Formula & Symmetry & System & Theory & Remark & Result \\
\hline
gaseous SMe & - & name: methanethiyl radical & ωB97M-V//ωB97X-D3(BJ) & - & adiabatic IP 9.20 eV; adiabatic EA 1.80 eV \\
SiO$_2$/Si(001) & - & Si atom (bonded to 1 F at 1.58 Å and 3 O at 1.60 to 1.62 Å; bonded to the added F; 3.2 Å into the amorphous SiO2 from the interface) at a Si dangling bond (backed by three O) with added F (charge 0; 2.9 Å into the amorphous SiO2 from the interface) in a stack & HSE06 & one small model of the interface & IAO partial charge on Si in the ground state 1.90 e \\
one Pt atom on free-standing monolayer 1H-MoS$_2$ with O substituting both S atoms of one column & - & where it lands, in a periodic sheet of 81 atoms & HSE06+rVV10 on r2SCAN+rVV10 geometries & - & energy of the highest occupied state referenced to the atom-side vacuum level -6.07 eV; bottom empty electronic level, measured from the vacuum level on the side where the atom sits -4.20 eV \\
an isolated pair of neutral Fe and Mo atoms & - & lowest electronic state found, spin-unrestricted & scalar-relativistic r2SCAN & - & ⟨S**2⟩ at r = 2 Å 3.95 \\
W (tungsten) & Im-3m & isolated [100] wire in vacuum, 0.76 nm in diameter,, 9 atoms per repeat & RPBE on rescaled r2SCAN geometries & - & N(E$_F$) 1.12 states/(eV atom) \\
Cu (copper) & Fm-3m & diffusion of interstitial oxygen, at the highest saddle for diffusion in three dimensions, O next to 4 Cu & r2SCAN & - & d$_{min}$(O-Cu) 1.85 Å; distance from O to the nearest ideal Cu lattice site 1.46 Å; O jump distance 1.54 Å \\
polar orthorhombic (Pca21) HfO$_2$ with Mg on 3.12% of the cation sites and compensating vacancies on 1.56% of the O sites & - & stress-free, one quasi-random Hf31MgO63 cell & r2SCAN+rVV10 & - & ⟨ε^S⟩, static relative permittivity 20.7; κ along the long axis a (static, fixed strain) 18.4; static dielectric constant along b at fixed strain 22.1; static dielectric constant parallel to the polarization axis c at constant strain 21.6 \\
F⁻ attack on a Ge(SiH$_3$)(OH)$_2$-SiH$_3$ cluster representing SiGe with Ge–Si bond rupture in aqueous medium & - & no further explicit waters, etchant at 1 mol/L, associative path & r2SCAN-D4/SMD//B3LYP-D4 & this method missed its lab check; the change with temperature is unreliable; with so few waters the separated reactants lie too high, so the etchant seems too reactive; ωB97M-V's barriers for Ge and SiGe are far above those from measured etch rates & common logarithm of the transition-state theory (TST) rate per bond per second in 1 molar etchant at 80 °C 1.8 \\
SiCl$_3$N(CH$_3$)$_2$* decomposition to N(CH$_3$)$_2$* + SiCl$_3$* on an Si-terminated IrSi(011) slab with axes labelled so that b < a < c & - & - & optB88-vdW//rev-vdW-DF2 & the same calculation in rev-vdW-DF2 missed its lab check; only an estimate, as no saddle converged; further bonds break past the saddle & E$_a$ from the adsorbed reactant 0.40 eV; saddle-point energy with respect to the gaseous reactant -0.73 eV \\
amorphous SiN:H network in which H makes up 20% of the atoms (Si$_{44}$N$_{62}$H$_{26}$ cell) & - & one N2 molecule, at one cell's lowest site, centred 2.23 Å from the nearest atom of the undisturbed glass, closest contact N to H 2.23 Å, at rest & r2SCAN+rVV10 & the glass is a bond-switching model; for the intact gas, which may also react with the glass & atoms-in-molecules (AIM) net molecular charge -0.05 e; length of the intramolecular bond (r$_{intra}$) 1.113 Å; largest shift in position of a host atom 0.27 Å; glass deformation energy E$_{def}$ 0.09 eV \\
Ruddlesden-Popper Sr$_2$TiO$_4$ with 1 Ti replaced by Zr per 4 formula units & - & stress-free, space group P4/m, the ideal Ruddlesden-Popper cell's axes a ≤ b & LDA & not checked against measurements & unit-cell edge length a 3.869 Å; unit-cell dimension b 3.869 Å; unit-cell edge length c 12.554 Å; unit-cell volume per formula unit (V/Z) 93.96 Å³; ⟨B–X–B⟩ angle (B = octahedral cation, X = bridging anion) 170.0 degrees \\
gaseous Zn(NHMe)2 & - & name: bis(methylamido)zinc & B2GP-PLYP-D3(BJ)//ωB97X-D3(BJ) & not checked against measurements; the ion is at best metastable & adiabatic EA -0.25 eV; vertical detachment energy of the anion 0.80 eV \\